InZn2SbN4 (Pmn21, No. 31) | r²SCAN+rVV10 | magnetization M: 0.00 Bohr magnetons per atom
CrNiPt2 (P4/mmm) | DFT (r2SCAN) | formation enthalpy: -0.29 eV per atom
Sc2TaS6 (R-3), (0001) surface | r²SCAN+D4 | specific surface energy: 0.17 J m⁻²
Ti3KSb4Te (P6/mmm, No. 191) | r²SCAN+rVV10 | ρ_calc: 5.34 g/cm3 | formation energy with respect to competing phases: 152 meV per atom | cohesion energy: 3.78 eV per atom | density of states at the Fermi energy: 0.38 per eV per atom
SiSe2 (I41/a, No. 88) | the study of doping limits (r²SCAN+rVV10, against HSE06's band edges) | E_F − E_V at the p-type doping limit: -0.74 eV | n-type Fermi-level limit below E_C: -0.12 eV | higher of the two doping limits, each measured into the gap from its band edge: -0.12 eV
Sn2ZnBeAs4 (I-4, No. 82) | DFT (r2SCAN) | ρ_calc: 5.35 g/cm3 | formation energy with respect to competing phases: 5 meV per atom | cohesion energy: 3.14 eV per atom
Ga2ZnTa(101) (I-4m2, No. 119) | DFT (r2SCAN) | specific surface energy: 1.74 J m⁻²
Pt4Ti3Sb4 (I-42m, No. 121) | r²SCAN+rVV10 | ρ_calc: 10.09 g/cm3 | formation energy with respect to competing phases: -113 meV per atom | cohesion energy: 5.43 eV per atom
Gd3GeO5N (Cmc21) | DFT (r2SCAN) | bulk elastic modulus: 141 GPa
Ga5ZnZr2(116) (I4/mmm, No. 139) | DFT (r2SCAN) | specific surface energy: 1.27 J m⁻²
Al4Ga7AgTi4 (Pmmm, No. 47) | DFT (r2SCAN) | formation enthalpy: -0.39 eV per atom
K4LiCuAs2 (C2/m) | DFT (r2SCAN) | ρ_calc: 2.71 g/cm3 | formation energy with respect to competing phases: -6 meV per atom | cohesion energy: 2.36 eV per atom